Simulation summary

| formula | space group | theory | result | experiment |
|---|---|---|---|---|
| Be2C | Fm-3m | r²SCAN | crystal density 2.47 g cm⁻³; formation energy ΔEcp relative to the most competing phases -277 meV atom⁻¹ | density 2.44 g/cm³ (given as specific gravity) |
| ZnMgSeS(10-10) | P3m1, #156 | r²SCAN | surface energy 0.51 J/m2 | - |